{"formula": "amorphous SiO2 with 4.1 OH per nm²", "case": "reaction O-H* + InMe3 → O-InMe2* + CH4 (InMe3 = trimethylindium) at a full inhibitor layer of (dimethylamino)trimethylsilane (bound by SiMe3(NMe2) + H* → SiC3H9* + C2H7N; 2.8 per nm²), less one molecule per cell,, 1.45 nm² cell, gas at 10 Pa", "xc": "transition-state theory on optB88-vdW//r²SCAN+rVV10", "remark": "not checked against measurements; one patch of a glass that a learned potential made; the slab has a lower form; with estimated vibrations", "kB T² d ln k/dT for the reaction from the adsorbed state at 250 °C [eV]": 0.71, "log10 of the first-order rate constant for reaction of the adsorbed species, in s⁻¹, at 250 °C": 6.3, "log10 of the backward rate constant (s⁻¹) at 250 °C": -6.6, "Arrhenius activation energy for desorption of the gaseous product at 250 °C [eV]": 0.20, "log10 of the rate coefficient for desorption of the gaseous product in s⁻¹ at 250 °C": 11.3, "log10 of the reaction probability per surface collision at 250 °C": -5.7}
{"formula": "a-Si₃N₄ with 4.3 NH₂/nm² and 4.3 NH/nm²", "case": "reaction NH2* + Si(nBu)(OH)3 → C4H11O3Si* + NH3 (Si(nBu)(OH)3 = butyltrihydroxysilane), 1.16 nm² periodic slab, gas held at 10 Pa", "xc": "transition-state theory on optB88-vdW//r²SCAN+rVV10", "remark": "r2SCAN+rVV10 missed its lab check on sticking probabilities; its edge-sharing tetrahedra may be unusually reactive; one patch of a glass that a learned potential made; the slab has a lower form; with estimated vibrations", "kB T² d ln k/dT for the reaction from the adsorbed state at 250 °C [eV]": 1.09, "log10 of the first-order rate constant for reaction of the adsorbed species, in s⁻¹, at 250 °C": 1.8, "log10 of the backward rate constant (s⁻¹) at 250 °C": -0.7, "log10 of the reaction probability per surface collision at 250 °C": -4.4}
{"formula": "Cu2O(100) with 5.6 bridging OH per nm² (a model of copper's native oxide)", "case": "reaction Ru(EtCp)2 → C14H17Ru* + H* (by C-H scission, and then H2O leaves to the gas; Ru(EtCp)2 = bis(ethylcyclopentadienyl)ruthenium) at a full inhibitor layer of bis(dimethylamino)dimethylsilane (bound by SiMe2(NMe2)2 + H* → SiC4H12N* + C2H7N; 1.4 per nm²), 1.43 nm² cell, gas at 10 Pa", "xc": "transition-state theory on rev-vdW-DF2//r²SCAN+rVV10", "remark": "not checked against measurements; with estimated vibrations", "kB T² d ln k/dT for the reaction from the adsorbed state at 250 °C [eV]": 1.48, "log10 of the first-order rate constant for reaction of the adsorbed species, in s⁻¹, at 250 °C": -1.3, "log10 of the backward rate constant (s⁻¹) at 250 °C": 10.6, "Arrhenius activation energy for desorption of the gaseous product at 250 °C [eV]": 0.56, "log10 of the rate coefficient for desorption of the gaseous product in s⁻¹ at 250 °C": 11.1, "log10 of the reaction probability per surface collision at 250 °C": -14.2}
{"formula": "a-HfO₂ with a surface OH coverage of 6.7 per nm²", "case": "reaction [C6H5N]H* + HfCp2Me2 → [C6H5N]Hf(C5H5)2Me* + CH4 (HfCp2Me2 = bis(cyclopentadienyl)dimethylhafnium) at a full inhibitor layer of aniline (bound by aniline + OH* → C6H6N* + H2O; 4.2 per nm²), less one molecule per cell,, 1.19 nm² periodic slab, gas held at 10 Pa", "xc": "transition-state theory on HSE06-D3(BJ)//r²SCAN+rVV10", "remark": "not checked against measurements; one patch of a glass that a learned potential made; with estimated vibrations", "kB T² d ln k/dT for the reaction from the adsorbed state at 250 °C [eV]": 1.78, "log10 of the first-order rate constant for reaction of the adsorbed species, in s⁻¹, at 250 °C": -6.3, "log10 of the backward rate constant (s⁻¹) at 250 °C": 1.2, "log10 of the reaction probability per surface collision at 250 °C": -17.0}
{"formula": "bare ruthenium(0001)", "case": "reaction [C3H7O]* + HfCl4 → Cl* + [C3H7O]HfCl3* at a full inhibitor layer of isopropanol (bound by iPrOH → C3H7O* + ½ H2; 3.8 per nm²), less one molecule per cell,, 1.57 nm² periodic slab, gas held at 10 Pa", "xc": "transition-state theory on rev-vdW-DF2//r²SCAN+rVV10", "remark": "not checked against measurements; a higher saddle may lie on the way; an unconfirmed saddle; with estimated vibrations", "kB T² d ln k/dT for the reaction from the adsorbed state at 250 °C [eV]": 0.25, "log10 of the first-order rate constant for reaction of the adsorbed species, in s⁻¹, at 250 °C": 10.7, "log10 of the backward rate constant (s⁻¹) at 250 °C": 12.6, "log10(forward TOF / s⁻¹) at 250 °C, without the back reaction": 4.1}
{"formula": "a-Al₂O₃ with a surface OH coverage of 7.2 per nm²", "case": "reaction [C4H7O2]* + Mo(CO)6 → [C4H7O2]Mo(CO)5* + CO at a full inhibitor layer of butanoic acid (bound by nPrCOOH + OH* → C4H7O2* + H2O; 4.5 per nm²), less one molecule per cell,, 1.11 nm² periodic slab, gas held at 10 Pa", "xc": "transition-state theory on rev-vdW-DF2//r²SCAN+rVV10", "remark": "not checked against measurements; an unconfirmed saddle; one patch of a glass that a learned potential made; the reference layer relaxed to a lower form; the slab has a lower form; with estimated vibrations", "kB T² d ln k/dT for the reaction from the adsorbed state at 250 °C [eV]": 1.62, "log10 of the first-order rate constant for reaction of the adsorbed species, in s⁻¹, at 250 °C": -4.2, "log10 of the backward rate constant (s⁻¹) at 250 °C": 8.9, "log10 of the reaction probability per surface collision at 250 °C": -15.4}
{"formula": "bare tungsten(110)", "case": "reaction HfCp2Me2 → Hf(C5H5)2Me* + Me* (HfCp2Me2 = bis(cyclopentadienyl)dimethylhafnium), 1.13 nm² periodic slab, gas held at 10 Pa", "xc": "transition-state theory on rev-vdW-DF2//r²SCAN+rVV10", "remark": "this method missed its lab check on sticking probabilities; the adsorbed molecule has a nearly broken bond", "kB T² d ln k/dT for the reaction from the adsorbed state at 250 °C [eV]": 1.88, "log10 of the first-order rate constant for reaction of the adsorbed species, in s⁻¹, at 250 °C": -4.7, "log10(forward TOF / s⁻¹) at 250 °C, without the back reaction": -4.7}
{"formula": "bare TiN(100)", "case": "reaction MoF6 → MoF5* + F* at a full inhibitor layer of aniline (bound by aniline → C6H6N* + ½ H2; 4.5 per nm²), 1.78 nm² cell, gas at 10 Pa", "xc": "transition-state theory on optB88-vdW//r²SCAN+rVV10", "remark": "not checked against measurements; from a constrained structure, not a true saddle; the adsorbed precursor is ionized, so this holds only at about one per cell; the rate leaves out the wait in a deeper state, so may be far too fast; the top may be a constrained point on the way into the layer; with estimated vibrations", "kB T² d ln k/dT for the reaction from the adsorbed state at 400 °C [eV]": 1.55, "log10 of the first-order rate constant for reaction of the adsorbed species, in s⁻¹, at 400 °C": 0.5}